Crystal & Space group & Method & Modulus of rigidity [GPa] & Young modulus [GPa] \\
\hline
Cr$_4$Mo$_2$O$_9$ & P$\bar{3}$c1, no. 165 & r²SCAN+U & 100 & 261 \\
Ge$_4$Se$_7$F$_2$ & C222$_1$, no. 20 & r²SCAN+rVV10 & 10 & 25 \\
Zn3Au2O6 & Cccm & r²SCAN & 25 & 69 \\
Ca$_2$YO$_3$ & I4/mmm, no. 139 & r²SCAN+rVV10 & 90 & 222 \\
NaWS4 & P1 & r²SCAN+rVV10 & 18 & 45 \\
Ni6InTe2 & I4mm & r²SCAN & 52 & 137 \\
Fe$_3$Co & P4$_2$/mmc, no. 131 & r²SCAN & 103 & 263 \\
Mn6Ge & P21/m & r²SCAN & 37 & 97 \\
PbCu$_6$MnW$_8$O$_{32}$ & P1, no. 1 & r²SCAN+U & 49 & 130 \\
YAl$_4$ & Imma, no. 74 & r²SCAN & 58 & 140 \\
CaTi$_4$Sn$_3$O$_{12}$ & R$\bar{3}$, no. 148 & r²SCAN & 19 & 48 \\
TlZnRhSe$_3$ & R3m, no. 160 & r²SCAN & 29 & 76 \\